Relaxed structures from a DFT study of S on Te's site at the Te core of the 30° Shockley partial in ZnTe (F-43m)

They can include metastable forms and reference structures, such as a clean host or a free molecule. Learned potentials proposed many of the starting structures, and made any amorphous part.

The defect in the dipole's cell (STe287Zn288, charge +3, net moment 1 μB), relaxed in r2SCAN:
576
Lattice="23.1802 -21.2111 1.0321 21.8721 21.2111 -1.1864 0 0 17.2967" pbc="T T T"
Te 11.887 10.137 -0.544
Zn 29.393 11.074 -0.545
Te 29.384 13.714 -0.516
Te 16.944 6.613 -0.369
Zn 26.935 7.529 -0.415
Te 19.419 10.142 -0.377
Te 26.913 10.169 -0.441
Zn 14.397 11.01 -0.438
Zn 21.916 11.027 -0.379
Te 14.418 13.673 -0.437
Te 21.927 13.677 -0.361
Zn 16.93 14.546 -0.363
Zn 24.421 14.568 -0.4
Zn 24.527 3.983 -0.26
Te 24.46 6.624 -0.347
Zn 19.445 7.493 -0.34
Te 24.476 17.22 -0.334
Zn 19.504 18.101 -0.264
Te 22.053 3.087 -0.231
Te 27.233 -0.456 -0.052
Zn 22.24 0.447 -0.068
Zn 14.732 0.466 -0.075
Zn 29.667 0.503 -0.072
Te 24.933 -3.974 0.123
Zn 19.911 -3.086 0.102
Te 17.426 -3.968 0.156
Zn 12.417 -3.08 0.243
Zn 27.431 -3.109 0.156
Te 15.005 -7.496 0.341
Te 30.06 -7.498 0.299
Te 32.583 -3.913 0.283
Zn 32.566 -6.605 0.385
Zn 9.981 -6.568 0.527
Te 9.931 -3.898 0.544
Te 40.169 -4.007 0.743
Zn 35.123 -3.134 0.652
Zn 5.096 -3.091 0.781
Te 42.834 -0.453 0.918
Te 5.318 -0.436 0.859
Te 35.367 -0.445 0.944
Zn 2.818 0.467 0.984
Zn 40.368 0.464 0.963
Te 40.567 3.108 1.176
Zn 5.579 3.975 1.255
Zn 35.697 4.103 1.328
Te 35.682 6.716 1.396
Zn 33.171 0.733 1.543
Zn 8.12 7.464 1.513
Te 10.726 3.062 1.611
Te 33.187 3.292 1.594
Zn 30.656 7.589 1.599
Te 30.65 10.216 1.602
Te 13.174 6.616 1.703
Te 28.196 6.653 1.742
Te 15.663 10.146 1.734
Zn 25.655 11.039 1.729
Zn 28.141 14.577 1.669
Zn 13.225 3.964 1.772
Zn 28.23 4.02 1.822
Te 20.707 6.616 1.83
Zn 15.679 7.493 1.779
Zn 23.196 7.502 1.812
Te 23.168 10.148 1.781
Zn 18.168 11.022 1.782
Te 18.186 13.676 1.797
Te 25.657 13.685 1.753
Zn 20.689 14.562 1.808
Te 18.282 3.09 1.892
Te 25.783 3.087 1.912
Zn 20.775 3.971 1.912
Te 20.753 17.215 1.88
Zn 23.257 18.121 1.85
Te 15.996 -0.439 2.097
Te 23.493 -0.449 2.114
Te 30.969 -0.44 2.117
Zn 25.963 0.448 2.092
Zn 11.12 0.461 2.082
Zn 18.477 0.451 2.074
Te 26.221 -18.102 2.263
Zn 21.199 -17.2 2.313
Te 21.165 -3.968 2.277
Te 28.734 -3.974 2.345
Zn 16.149 -3.081 2.299
Zn 23.657 -3.095 2.27
Te 21.259 -14.556 2.391
Te 28.779 -14.585 2.406
Zn 23.762 -13.672 2.383
Te 23.779 -11.024 2.402
Zn 26.286 -10.157 2.43
Zn 18.785 -10.129 2.429
Te 18.745 -7.487 2.404
Te 26.272 -7.501 2.389
Zn 21.241 -6.615 2.364
Zn 28.779 -6.642 2.447
Te 13.669 -3.967 2.408
Zn 31.241 -3.118 2.394
Zn 16.31 -13.634 2.473
Te 31.314 -11.077 2.523
Te 16.287 -11.001 2.506
Zn 13.736 -6.609 2.494
Zn 33.813 -10.175 2.632
Zn 11.269 -10.117 2.643
Te 33.826 -7.5 2.572
Te 11.243 -7.477 2.658
Zn 36.346 -6.66 2.752
Te 36.398 -3.989 2.817
Zn 8.76 -3.065 2.833
Te 6.292 -3.99 2.927
Zn 38.934 -3.12 2.909
Te 39.103 -0.457 3.105
Te 8.847 -0.443 3.088
Zn 6.435 0.531 3.096
Zn 36.67 0.511 3.129
Zn 44.136 0.461 3.07
Te 1.577 -0.435 3.159
Zn 39.367 4.026 3.353
Te 6.793 3.135 3.461
Te 36.862 3.133 3.46
Zn 34.425 7.595 3.57
Zn 9.354 3.979 3.686
Te 9.368 6.621 3.712
Te 31.926 6.738 3.744
Zn 31.889 4.131 3.773
Zn 11.889 7.479 3.842
Te 11.89 10.145 3.782
Zn 29.384 11.061 3.781
Te 29.382 13.694 3.811
Zn 26.928 7.521 3.908
Te 19.419 10.144 3.948
Te 26.905 10.16 3.884
Zn 14.399 11.015 3.888
Zn 21.916 11.027 3.946
Te 14.422 13.678 3.888
Zn 24.419 14.569 3.928
Te 14.524 3.088 3.97
Te 29.491 3.124 3.989
Zn 17.022 3.977 4.042
Te 16.946 6.619 3.956
Te 24.453 6.618 3.977
Zn 19.446 7.496 3.985
Te 21.926 13.677 3.966
Zn 16.935 14.549 3.959
Te 24.469 17.22 4.003
Te 22.039 3.082 4.091
Zn 24.516 3.976 4.063
Zn 19.515 18.105 4.051
Te 12.372 -0.47 4.3
Te 27.238 -0.458 4.274
Te 19.726 -0.441 4.263
Zn 22.21 0.441 4.252
Zn 14.812 0.472 4.275
Zn 29.67 0.503 4.252
Zn 24.965 -17.213 4.441
Te 24.936 -3.978 4.447
Zn 19.887 -3.084 4.421
Te 22.448 -18.103 4.454
Te 25.018 -14.566 4.534
Te 22.501 -7.497 4.53
Zn 25.002 -6.631 4.541
Te 17.398 -3.963 4.471
Zn 27.433 -3.111 4.482
Te 17.527 -14.547 4.619
Zn 20.028 -13.664 4.561
Zn 27.533 -13.702 4.58
Te 20.028 -11.02 4.585
Te 27.55 -11.045 4.596
Zn 22.529 -10.145 4.564
Te 30.064 -7.513 4.626
Zn 17.478 -6.608 4.56
Te 32.582 -3.916 4.608
Zn 12.442 -3.096 4.592
Zn 30.066 -10.189 4.683
Zn 15.027 -10.119 4.671
Te 14.984 -7.48 4.655
Zn 32.565 -6.609 4.711
Te 12.529 -10.988 4.788
Zn 10.007 -6.668 4.865
Te 10 -4.04 4.916
Zn 35.121 -3.136 4.975
Te 40.178 -4.004 5.064
Zn 5.086 -3.088 5.117
Te 42.859 -0.448 5.215
Te 5.274 -0.436 5.279
Te 35.364 -0.446 5.265
Zn 40.386 0.464 5.273
Zn 10.101 0.389 5.37
Zn 2.789 0.469 5.367
Te 40.578 3.107 5.496
Zn 5.531 3.992 5.632
Zn 35.695 4.104 5.644
Te 35.679 6.716 5.707
Zn 33.169 0.733 5.86
Te 10.588 3.001 5.858
Te 33.186 3.292 5.914
Zn 8.124 7.459 5.891
Zn 30.653 7.575 5.923
Te 30.648 10.198 5.925
Te 13.134 6.55 6.022
Zn 28.137 14.558 5.992
Zn 13.143 3.874 6.067
Zn 28.225 4.012 6.145
Te 28.192 6.644 6.065
Zn 15.643 7.455 6.101
Zn 23.191 7.496 6.138
Te 15.645 10.117 6.058
Te 23.162 10.141 6.106
Zn 18.15 11.004 6.106
Zn 25.65 11.029 6.054
Te 18.173 13.661 6.121
Te 25.65 13.674 6.078
Zn 20.675 14.551 6.133
Te 18.281 3.082 6.229
Te 25.777 3.082 6.234
Zn 20.775 3.965 6.243
Te 20.701 6.61 6.156
Te 20.734 17.205 6.206
Zn 23.234 18.108 6.179
Te 23.488 -0.453 6.427
Te 30.969 -0.443 6.442
Zn 18.477 0.445 6.421
Zn 25.959 0.444 6.411
Te 15.994 -0.453 6.465
Te 26.189 -18.101 6.617
Zn 21.215 -17.204 6.63
Te 21.159 -3.97 6.59
Zn 16.143 -3.099 6.636
Zn 23.652 -3.098 6.589
Te 21.265 -14.56 6.711
Zn 23.772 -13.681 6.702
Te 23.783 -11.032 6.724
Zn 18.781 -10.129 6.748
Te 18.74 -7.488 6.719
Te 26.274 -7.509 6.713
Zn 21.236 -6.616 6.682
Te 28.735 -3.982 6.67
Zn 31.242 -3.121 6.719
Te 28.776 -14.577 6.764
Zn 16.308 -13.632 6.791
Te 16.282 -10.999 6.819
Zn 26.291 -10.166 6.753
Zn 28.782 -6.652 6.772
Zn 13.735 -6.616 6.832
Te 13.665 -3.979 6.779
Te 31.315 -11.082 6.874
Te 33.826 -7.504 6.898
Zn 11.274 -10.154 6.977
Zn 33.813 -10.18 6.961
Te 11.255 -7.524 7.011
Zn 36.344 -6.661 7.076
Te 36.397 -3.99 7.139
Zn 8.781 -3.14 7.101
Zn 38.932 -3.118 7.227
Te 6.293 -4.011 7.255
Te 39.103 -0.454 7.413
Zn 36.669 0.514 7.446
Zn 44.096 0.464 7.398
Te 8.984 -0.565 7.503
Te 1.52 -0.446 7.499
Zn 6.519 0.45 7.483
Zn 39.365 4.026 7.669
Te 6.787 3.068 7.811
Te 36.858 3.136 7.78
Zn 34.43 7.563 7.893
Zn 9.349 3.82 8.049
Zn 31.887 4.122 8.096
Te 9.385 6.503 8.07
Te 31.925 6.727 8.068
Te 11.882 10.115 8.106
Zn 29.38 11.029 8.103
Te 29.366 13.659 8.136
Zn 11.883 7.444 8.17
Zn 26.925 7.508 8.232
Te 26.898 10.144 8.207
Zn 14.389 10.999 8.21
Te 14.412 13.664 8.211
Te 14.451 3.048 8.292
Te 29.489 3.118 8.311
Te 16.921 6.589 8.277
Te 24.449 6.611 8.301
Zn 19.424 7.475 8.307
Te 19.405 10.126 8.272
Zn 21.903 11.013 8.269
Te 21.913 13.664 8.289
Zn 16.924 14.54 8.282
Zn 24.406 14.553 8.25
Te 24.45 17.205 8.327
Te 22.039 3.078 8.42
Zn 16.97 3.938 8.361
Zn 24.515 3.971 8.389
Zn 19.493 18.099 8.373
Te 27.233 -0.461 8.594
Te 19.754 -0.45 8.583
Zn 14.652 0.422 8.567
Zn 22.232 0.44 8.575
Zn 29.666 0.499 8.576
Zn 19.901 -3.094 8.745
Te 22.434 -18.102 8.791
Zn 24.949 -17.21 8.791
Te 22.497 -7.497 8.849
Te 17.416 -3.976 8.795
Te 24.933 -3.98 8.767
Zn 27.43 -3.113 8.802
Te 12.165 -0.569 8.772
Te 25.011 -14.564 8.868
Te 17.524 -14.546 8.938
Zn 20.026 -13.664 8.878
Zn 27.524 -13.696 8.924
Te 20.024 -11.02 8.905
Te 27.547 -11.042 8.931
Zn 22.526 -10.146 8.881
Zn 17.488 -6.62 8.886
Zn 24.999 -6.633 8.861
Te 32.583 -3.918 8.933
Zn 30.064 -10.191 9.025
Zn 15.033 -10.135 8.995
Te 14.997 -7.497 8.982
Te 30.063 -7.515 8.957
Zn 32.565 -6.611 9.036
Zn 12.426 -3.154 8.99
Te 12.542 -11.026 9.11
Zn 9.988 -6.714 9.201
Te 9.965 -4.086 9.261
Zn 35.122 -3.136 9.298
Te 40.161 -4.012 9.386
Zn 5.072 -3.123 9.44
Te 42.818 -0.453 9.534
Te 5.228 -0.463 9.602
Te 35.369 -0.446 9.587
Zn 40.355 0.465 9.595
Zn 2.75 0.47 9.678
Te 40.561 3.108 9.82
Zn 5.559 3.965 9.993
Zn 35.696 4.101 9.972
Te 35.678 6.713 10.042
Zn 33.171 0.73 10.186
Te 33.186 3.289 10.24
Zn 8.133 7.405 10.22
Zn 30.653 7.563 10.248
Te 30.648 10.184 10.251
Zn 28.116 14.501 10.315
Te 10.68 2.953 10.389
Zn 13.185 3.903 10.445
Te 13.148 6.566 10.359
Te 28.191 6.638 10.39
Zn 15.653 7.463 10.426
Te 15.646 10.12 10.382
Te 23.15 10.128 10.429
Zn 18.15 11.003 10.43
Zn 25.639 11.006 10.378
Te 25.628 13.648 10.403
Te 18.167 13.659 10.444
Zn 28.227 4.007 10.469
Te 20.692 6.602 10.477
Zn 23.184 7.484 10.46
Zn 20.668 14.547 10.455
Te 20.714 17.2 10.527
Zn 23.208 18.106 10.496
Te 18.258 3.08 10.553
Te 25.78 3.079 10.558
Zn 20.758 3.958 10.565
Te 15.998 -0.46 10.723
Zn 18.484 0.445 10.711
Zn 25.962 0.441 10.737
Te 23.492 -0.455 10.755
Te 30.969 -0.442 10.765
Te 21.165 -3.973 10.917
Zn 23.657 -3.1 10.912
Te 26.198 -18.106 10.956
Zn 21.193 -17.198 10.956
Te 21.254 -14.556 11.035
Zn 23.759 -13.672 11.027
Te 23.776 -11.025 11.047
Te 18.744 -7.492 11.048
Te 26.27 -7.504 11.037
Zn 21.24 -6.619 11.007
Te 28.733 -3.977 10.992
Zn 16.172 -3.098 10.953
Zn 31.24 -3.12 11.042
Zn 11.122 0.392 10.961
Te 28.776 -14.6 11.095
Zn 16.307 -13.638 11.115
Te 16.283 -11.006 11.148
Zn 26.283 -10.159 11.08
Zn 18.782 -10.134 11.073
Zn 28.777 -6.644 11.095
Te 13.706 -4.016 11.117
Te 31.318 -11.122 11.201
Te 33.822 -7.516 11.221
Zn 13.753 -6.659 11.166
Zn 11.285 -10.206 11.294
Zn 33.808 -10.194 11.282
Te 11.28 -7.583 11.312
Zn 36.34 -6.669 11.4
Te 36.393 -3.996 11.464
Zn 8.737 -3.317 11.472
Te 6.238 -4.071 11.586
Zn 38.927 -3.122 11.555
Te 39.099 -0.458 11.746
Zn 44.048 0.468 11.709
Te 1.46 -0.447 11.8
Zn 6.294 0.507 11.818
Zn 36.667 0.51 11.775
Te 8.701 -0.657 12.006
Zn 39.359 4.025 11.998
Te 36.855 3.132 12.108
Te 6.866 3.069 12.168
Zn 34.429 7.573 12.229
Zn 31.89 4.123 12.423
Te 9.393 6.49 12.431
Te 31.926 6.729 12.397
Te 11.882 10.122 12.432
Zn 29.383 11.027 12.429
Zn 11.879 7.456 12.502
Te 26.9 10.144 12.532
Zn 14.391 10.999 12.536
Te 14.413 13.664 12.537
Te 29.381 13.659 12.458
Te 29.491 3.12 12.638
Zn 9.527 3.812 12.6
Te 16.937 6.61 12.604
Te 24.45 6.611 12.624
Zn 19.439 7.486 12.635
Zn 26.927 7.508 12.557
Te 19.408 10.132 12.597
Zn 21.905 11.012 12.595
Te 21.904 13.661 12.613
Zn 16.925 14.54 12.608
Zn 24.395 14.542 12.575
Te 24.412 17.19 12.645
Te 14.482 3.081 12.661
Te 22.041 3.079 12.737
Zn 16.994 3.97 12.708
Zn 24.517 3.971 12.71
Zn 19.495 18.101 12.704
Te 27.236 -0.457 12.92
Te 19.736 -0.445 12.902
Zn 22.22 0.439 12.895
Zn 14.886 0.472 12.903
Zn 29.67 0.501 12.901
Te 22.416 -18.1 13.11
Zn 24.929 -17.201 13.107
Te 17.421 -3.972 13.124
Te 24.934 -3.976 13.093
Zn 19.906 -3.087 13.069
Zn 27.431 -3.109 13.127
Te 12.444 -0.452 13.066
Te 25.002 -14.558 13.188
Zn 20.021 -13.663 13.206
Zn 27.519 -13.699 13.247
Te 20.024 -11.019 13.232
Te 27.543 -11.043 13.25
Zn 22.524 -10.143 13.208
Te 22.499 -7.495 13.175
Zn 17.493 -6.618 13.213
Zn 24.998 -6.628 13.185
Te 17.521 -14.548 13.265
Zn 30.059 -10.188 13.332
Zn 15.035 -10.145 13.326
Te 15.005 -7.508 13.321
Te 30.06 -7.514 13.273
Te 32.581 -3.918 13.256
Zn 12.478 -3.118 13.275
Zn 32.563 -6.612 13.357
Te 12.537 -11.013 13.459
Zn 10.032 -6.81 13.499
Te 10.073 -4.183 13.518
Zn 35.121 -3.137 13.623
Te 40.162 -4.012 13.713
Zn 5.016 -3.138 13.753
Te 5.029 -0.472 13.889
Te 42.827 -0.451 13.876
Te 35.367 -0.447 13.916
Zn 40.362 0.462 13.927
Zn 2.602 0.503 13.997
Te 40.559 3.106 14.146
Zn 5.547 3.961 14.285
Zn 35.696 4.1 14.299
Te 35.68 6.712 14.37
Zn 33.172 0.731 14.516
Zn 8.121 7.458 14.534
Te 33.186 3.29 14.568
Zn 30.656 7.576 14.575
Te 30.651 10.201 14.581
Zn 28.138 14.555 14.629
S 10.773 3.056 14.667
Te 13.138 6.555 14.679
Te 28.194 6.647 14.715
Te 15.644 10.113 14.708
Zn 25.654 11.031 14.702
Te 25.652 13.676 14.72
Zn 13.052 3.891 14.754
Zn 28.229 4.014 14.794
Te 20.709 6.616 14.803
Zn 15.654 7.452 14.754
Zn 23.198 7.5 14.786
Te 23.166 10.144 14.753
Zn 18.149 11.002 14.756
Te 18.169 13.659 14.77
Zn 20.67 14.547 14.784
Zn 23.217 18.104 14.832
Te 8.815 -0.57 14.857
Te 18.299 3.088 14.873
Te 25.781 3.085 14.882
Zn 20.788 3.973 14.889
Te 20.721 17.201 14.856
Zn 11.163 0.731 15.02
Te 16.048 -0.44 15.109
Te 23.489 -0.45 15.076
Te 30.969 -0.441 15.091
Zn 25.961 0.446 15.06
Zn 18.52 0.452 15.07
Te 21.166 -3.968 15.243
Zn 23.657 -3.095 15.238
Te 26.175 -18.092 15.267
Zn 21.189 -17.197 15.282
Zn 21.242 -6.615 15.333
Te 28.733 -3.974 15.316
Zn 16.187 -3.082 15.286
Te 21.252 -14.555 15.361
Te 28.772 -14.597 15.412
Zn 23.755 -13.671 15.352
Zn 16.31 -13.64 15.445
Te 23.775 -11.023 15.372
Zn 26.28 -10.154 15.399
Zn 18.785 -10.132 15.4
Te 18.748 -7.489 15.374
Te 26.269 -7.499 15.359
Zn 28.776 -6.641 15.414
Te 13.713 -3.99 15.426
Zn 31.241 -3.119 15.366
Te 31.311 -11.086 15.515
Te 16.288 -11.008 15.478
Te 33.824 -7.505 15.544
Zn 13.749 -6.637 15.486
Zn 11.28 -10.159 15.645
Zn 33.809 -10.181 15.605
Zn 8.781 -3.221 15.583
Te 11.266 -7.525 15.688
Zn 36.343 -6.663 15.724
Te 36.396 -3.991 15.789
Te 6.284 -4.005 15.869
Zn 38.931 -3.12 15.882
Zn 6.416 0.498 15.91
Te 39.104 -0.456 16.078
Zn 36.67 0.511 16.103
Zn 44.06 0.469 16.062
Te 1.471 -0.45 16.169
Zn 39.362 4.025 16.326
Te 6.921 3.051 16.403
Te 36.858 3.133 16.435
Zn 9.553 3.827 16.563
Zn 34.43 7.577 16.553
Zn 31.889 4.128 16.749
Te 9.403 6.51 16.685
Te 31.927 6.734 16.722
Zn 11.887 7.475 16.814
Te 14.486 3.089 16.925
Te 29.491 3.123 16.963
Zn 17.001 3.968 16.999
Te 12.237 -0.42 17.201
Te 19.766 -0.442 17.244
Te 22.419 -18.099 17.434
Zn 24.93 -17.199 17.431
Te 25 -14.555 17.512
Zn 20.025 -13.662 17.534
Zn 22.526 -10.142 17.535
Te 22.499 -7.493 17.502
Zn 17.495 -6.613 17.538
Zn 25 -6.628 17.512
Te 17.525 -14.548 17.594
Zn 27.511 -13.683 17.553
Te 20.026 -11.018 17.559
Te 27.542 -11.031 17.568
Zn 15.038 -10.134 17.649
Zn 30.054 -10.167 17.651
Te 12.543 -11.008 17.783
